Computed values

actinium nitride (AcN) (space group P63mc) by DFT-r2SCAN => a-axis lattice constant 4.287 Å, c-axis lattice parameter 6.272 Å, D_calc 8.019 g cm⁻³, mean nearest-neighbour distance 2.543 Å
Se (space group P3121), -3% biaxial strain in the (0001) plane by PET-OMat-S+D3(BJ) (machine-learned potential) => E_strain 4.495 meV/atom, mean biaxial stress (tension positive) -0.967 GPa